Ge4SbTe4 (P3m1) by r2SCAN+rVV10 -> formation energy from the elements -0.04 eV/atom
HfB₂O₅ (I4/mcm, #140) by DFT-r2SCAN -> formation energy from the elements -3.01 eV/atom
HfAl2 (Fd-3m) by DFT-r2SCAN -> formation energy from the elements -0.51 eV/atom
WV₂Sr₃O₉ (P4/mmm, #123) by DFT-r2SCAN -> formation energy from the elements -2.94 eV/atom